Simulation summary

crystal, space group, case, experimental value, method, remark, surface energy [J/m²]
TiO2, Pnma, "(001) surface plane, 18.1 Å film", "TiO2 (rutile, P42/mnm): mean surface energy 2.2 J/m² (anhydrous surface)", PBE, doubtful: it includes the strain energy of another functional's geometry, 0.6
orthorhombic Mo2C, -, "(001) surface plane, 7.8 Å film", -, PBE, -, 3.2
RbAsF6, R-3, "(11-20) surface plane, 11.7 Å film", -, RPBE, doubtful: it includes the strain energy of another functional's geometry, 0.0
ScCdInO4, R3m, "(11-20) surface, 8.7 Å film", -, LDA, doubtful: it includes the strain energy of another functional's geometry, 1.2
Ge2SiN4, P21/m, "(010) surface plane, 6.1 Å film", -, MACE-MPA-0+D3(BJ) (machine-learned potential), -, 2.2
La3Ni2B2N3, I4/mmm, "(100) surface plane, 3.7 Å film", -, PBEsol, -, 1.4
SnGeO4, I-4m2, "(100) surface plane, 3.9 Å film", -, CHGNet 0.3.0 (machine-learned potential), -, 0.4
HgZnSSe, P3m1, "(11-20) surface plane, 4.0 Å film", -, PET-OMAD-S (machine-learned potential), -, 0.2
NbWSi4, C2/m, "(100) surface, 12.1 Å film", -, rSCAN, doubtful: it includes the strain energy of another functional's geometry, 2.1
Mg3Zn2O5, C2/m, "(100) surface plane, 8.6 Å film", -, LDA, -, 2.9
Cd2HgS2Te, P3m1, "(11-20) surface plane, 8.6 Å film", -, PBEsol, -, 0.2
Rh2O3, R-3c, "(0001) surface plane, 4.6 Å film", -, r2SCAN, doubtful: it includes the strain energy of another functional's geometry, 1.5
HfZrO4, P21, "(100) surface plane, 10.2 Å film", -, SevenNet-l3i5 (machine-learned potential), -, 1.5
face-centered tetragonal In, -, "(001) surface plane, 9.2 Å film", In (I4/mmm): mean surface energy 0.6 J/m², MACE-MPA-0 (machine-learned potential), doubtful, 0.4
Li4NH, I41/a, "(001) surface plane, 12.3 Å film", -, CHGNet 0.3.0 (machine-learned potential), -, 0.5
PtCuAl2, P21, "(100) surface, 4.7 Å film", -, MACE-MPA-0 (machine-learned potential), -, 1.1